Simulation summary

Calculations on *SiH2Cl2 → *SiH2Cl + *Cl over Mo(321) with rev-vdW-DF2 (remark: not checked against measurements) yield a ΔE of reaction with adsorbates at infinite separation of -3.46 eV.

Calculations on Os on Hf's site in monoclinic HfO2 (P21/c) (net spin 3 μB at charge +1 and 2 μB at charge 0) with DD-r²SCAN (remark: such values missed their lab check) yield a structural relaxation energy of the q = +1 state from the atomic positions of the q = 0 state of 0.87 eV, an electron–phonon coupling strength (Huang–Rhys factor) in charge state +1, from the geometry of charge state 0 of 17, a 1D effective phonon energy ħΩ, charge +1, +1/0 CCD of 44 meV, a structural relaxation energy of the q = 0 state from the atomic positions of the q = +1 state of 0.88 eV, an electron–phonon coupling strength (Huang–Rhys factor) in charge state 0, from the geometry of charge state +1 of 17 and a 1D effective phonon energy ħΩ, charge 0, +1/0 CCD of 44 meV.

With BEEF-vdW on rev-vdW-DF2 geometries, we obtain for an ordered monolayer of the amine C4H11N (R-NH2 → RNH2*, R = butyl) on bare Cu(100) (5.26 molecules per nm², 2 per cell) (remark: not checked against measurements) a monolayer formation energy per molecule from the uncoated substrate and the vapor (negative values favorable) of -0.45 eV and a substrate workfunction (WF) before SAM deposition of 4.74 eV.

Calculations on the Se-vacancy defect in suspended monolayer SnSe with the puckered, black-phosphorus-like structure with r²SCAN+rVV10 with spin–orbit coupling (remark: an unsure charge correction; such values missed their lab check) yield a (1+/2+) thermodynamic transition level above the valence band edge of 0.15 eV, a (1+/2+) thermodynamic transition level below the conduction band edge of 1.15 eV, a charge-state transition energy E(+2/+1) on the absolute vacuum scale of -4.49 eV, a (2−/0) thermodynamic transition level above the valence band edge of 0.99 eV, a (2−/0) thermodynamic transition level below the conduction band edge of 0.31 eV and a charge-state transition energy E(0/-2) on the absolute vacuum scale of -3.66 eV.

Calculations on a bilayer of H-WSTe (Te-W-S from the bottom) on MoSe2 midway between AbA BcB and AbA CaC stacking (stacking listed bottom to top, anions in uppercase, layers strained to a common in-plane lattice constant) with r²SCAN+rVV10 (remark: not checked against measurements) yield a relative energy with respect to AbA BcB stacking of 9.81 meV per unit cell, an interlayer distance between facing atomic planes of 3.578 Å and a change in electrostatic potential from the bottom vacuum to the top vacuum of -1331.8 mV.

Calculations on the reaction [C6H6N]* + HfCl4 → Cl* + [C6H6N]HfCl3 at a full inhibitor layer of aniline (bound by aniline + OH* → C6H6N* + H2O; 4.5 per nm²) on amorphous Al2O3 film surface with an areal OH density of 7.2/nm² (cell footprint 1.11 nm², gas pressure set to 10 Pa) with transition-state theory on r²SCAN+rVV10 (remark: not checked against measurements; from a constrained structure, not a true saddle; one patch of a glass that a learned potential made; the constraint may raise the top; the slab has a lower form; the true top may be higher; with estimated vibrations) yield an Arrhenius activation energy for reaction from the adsorbed state (250 °C) of 2.12 eV, a log10 A (s⁻¹), reaction from the adsorbed state, 250 °C of 12.5, a log10[k(250 °C)/s⁻¹] for the adsorbed precursor state reacting of -7.9 and a log10 of the reactive sticking coefficient at 250 °C of -22.3.

With ωB97M-V//ωB97X-D3(BJ), we obtain for the gas-phase dissociation GeMe3(SiMe3)⁺ → GeMe2(SiMe3)⁺ + CH3 (remark: not checked against measurements) an E_diss at 0 K of 1.51 eV.

Calculations on vacant O site near the boundary between Al2O3 and Al0.25Ga0.75N(0001) (interface 1, Al0.25Ga0.75N (0001) (Ga face)/amorphous Al2O3, d = 4.8 Å into the Al2O3, site bonded to 3 Al atoms) with r2SCAN (remark: one site in one model; a nearby site is lower; a lower state of another sort isn't counted; not converged with the cell's size; a lower structure may be missing; the same calculation in HSE06 missed its lab check) yield an effective correlation energy U for defect charge q = +1 of 0.76 eV.

With r2SCAN, we obtain for a Ga atom (bonded to 4 O at 1.83 to 1.88 Å) in low-density non-crystalline InGaZnO4 (mass density 5.53 g/cm³) (pristine, quenched model 7) (remark: such values missed their lab check; a learned potential made the glass) a ⁷¹Ga NMR quadrupolar coupling parameter C_Q of 17.8 MHz and a η_Q of 0.69.

With HSE06, we obtain for C on Si's site next to interstitial Co in diamond cubic Si (Fd-3m) (charge 0, spin 1/2, about C2v symmetry, nucleus: Si with 4 Si at 2.33 to 2.40 Å and 1 Co at 2.34 Å, 2.34 Å from the atom with the most spin, mean of 2 alike) (remark: the isotropic part lacks core polarization) an isotropic ²⁹Si hyperfine parameter A_iso of -5.85 MHz and a ²⁹Si anisotropic hyperfine parameter b (with A∥ = a + 2b) of -3.57 MHz.

With transition-state theory on HSE06-D3(BJ)//r²SCAN+rVV10 with a CCSD(T) cluster correction, we obtain for the etch step (*O)3SiBr + HF(g) → (*O)2SiBrF + *OH (HF breaking the Si-O back bond) on α-cristobalite SiO2(101) slab terminated by 4.9 single Si–OH groups per nm² of surface (cell area 1.63 nm²) (remark: r2SCAN+rVV10 missed its lab check on barriers) a decadic logarithm of the barrier-crossing frequency per vacant site in s⁻¹ from the gas at 1 Torr and 25 °C of -17.8, a decadic logarithm of the barrier-crossing frequency per vacant site in s⁻¹ from the gas at 1 Torr and 250 °C of -9.2, a decadic logarithm of the barrier-crossing frequency per vacant site in s⁻¹ from the gas at 1 Torr and 600 °C of -4.6, a log base 10 of the per-second reaction rate constant of the adsorbed species at 25 °C of -16.5, a log base 10 of the per-second reaction rate constant of the adsorbed species at 250 °C of -4.2 and a log base 10 of the per-second reaction rate constant of the adsorbed species at 600 °C of 2.3.

Calculations on MnP-type WP (Pnma) (r2SCAN structure, axes b < a < c) with PBEsol + Boltzmann transport with a constant mean free path (remark: not checked against measurements) yield a three-axis-averaged transverse orbital Δρ/ρ(0) at Bℓ = 100 T nm (ℓ the mean free path) of 0.91 %, a three-axis-averaged transverse orbital Δρ/ρ(0) at Bℓ = 1000 T nm (ℓ the mean free path) of 30 %, a longitudinal orbital MR ratio [ρ(B) − ρ(0)]/ρ(0) at Bℓ = 100 T nm, three-axis mean of 0.47 % and a longitudinal orbital MR ratio [ρ(B) − ρ(0)]/ρ(0) at Bℓ = 1000 T nm, three-axis mean of 12 %.